Computed values

formula & symmetry & system & theory & E$_{form}$ [eV] \\
\hline
Cl2 Y1 Zr1 & - & neutral Cl vacancy (V$_\text{Cl}$) (next to 3 Y) in a sheet, pure-element reservoirs, 36-atom supercell & PET-OMAD-S (machine-learned potential) & 3.40 \\
SnGe2 & P-3m1 & neutral Sn vacancy, 24-atom cell, Ge-rich & PET-OMat-S (machine-learned potential) & 2.28 \\